* the gas-phase protolysis WCl5 + CH3CH(CH3)OH → W(CH3CH(CH3)O)Cl4 + HCl: ωB97M-V//ωB97X-D3(BJ) (remark: this method missed its lab check on transition metals' reaction enthalpies; strong spin-orbit coupling is left out) H(products) − H(reactants) at 298 K -60.8 kJ/mol, Gibbs free energy of reaction at 100 °C and 1 bar -52.7 kJ/mol, Gibbs free energy of reaction at 200 °C and 1 bar -49.8 kJ/mol, Gibbs free energy of reaction at 300 °C and 1 bar -47.0 kJ/mol, Gibbs free energy of reaction at 400 °C and 1 bar -44.2 kJ/mol
* gas-phase reaction AlH2(iPr) → AlH + C3H8: ωB97M(2)//PBE0-D3(BJ) (remark: not checked against measurements) molar enthalpy of reaction, Δ_rH_m, at 298 K 89.6 kJ/mol
* gas-phase reaction POF3 → PF3 + O: RPBE//PBE0-D3(BJ) (remark: not checked against measurements) 298 K enthalpy of reaction 516.2 kJ/mol
* gas-phase formation of Ta(C2H5)Br4 and Al(C2H5)2Br from TaBr5 and Al(C2H5)3 via ligand exchange: PBE0-D3(BJ)//ωB97X-D3(BJ) (remark: not checked against measurements) H(products) − H(reactants) at 298 K -55.4 kJ/mol
* gas-phase formation of TaHF4 and SiH3SiH2F from TaF5 and Si2H6 via ligand exchange: CCSD(T)//ωB97X-D3(BJ) (remark: not checked against measurements) H(products) − H(reactants) at 298 K 54.8 kJ/mol
* gas-phase reaction Ga(NEtMe)3 + H2S → Ga(NEtMe)2(SH) + HNEtMe: PBE0-D3(BJ) (remark: not checked against measurements) molar enthalpy of reaction, Δ_rH_m, at 298 K -66.6 kJ/mol, entropy change of the reaction at 298 K and 1 bar 36 J/(mol K)
* gas-phase reaction Zn(iPr-amd)(C2H5) → Zn(C2H5) + iPr-amd, iPr-amd: N,N'-diisopropylacetamidinate: optB88-vdW//PBE0-D3(BJ) (remark: not checked against measurements) 298 K enthalpy of reaction 321.2 kJ/mol
* the gas-phase reaction Al(Me-amd)Cl2 → Al(CH3NC(CH3)NCH2)Cl2 + H, Me-amd: N,N'-dimethylacetamidinate: ωB97M-V//PBE0-D3(BJ) in PySCF (remark: not checked against measurements) 298 K enthalpy of reaction 372.1 kJ/mol
* gas-phase oxidative addition Ru(chd)(CO)2 + H2 → RuH2(chd)(CO)2, chd: 1,3-cyclohexadiene: PW6B95-D3(BJ)//ωB97X-D3(BJ) (remark: the same calculation in ωB97M-V missed its lab check on transition metals' reaction enthalpies; a species has a lower, rearranged form; the path may end in a higher isomer of the product) H(products) − H(reactants) at 298 K -37.1 kJ/mol
* gas-phase reaction HfCpCl3 → HfCl3 + Cp: ωB97M-V//PBE0-D3(BJ) (remark: not checked against measurements) 298 K enthalpy of reaction 436.1 kJ/mol
* gas-phase reaction cyclo[C(CHCH2)CHCHCHCHCH] → cyclo[C(CCH2)CHCHCHCHCH] + H: RPBE//PBE0-D3(BJ) 298 K enthalpy of reaction 388.4 kJ/mol
* gas-phase reaction AsH2(vinyl) → AsH + C2H4: PBE0-D3(BJ) (remark: not checked against measurements) molar enthalpy of reaction, Δ_rH_m, at 298 K 131.6 kJ/mol, entropy change of the reaction at 298 K and 1 bar 133 J/(mol K)